Computed values

Calculations on FeF3 (Pm-3m) with r²SCAN+U yield a calculated min. direct gap of 4.29 eV. Calculations on CsHgF<sub>2</sub> (P4/mmm) with DFT-HSE06 yield a calculated min. direct gap of 3.67 eV.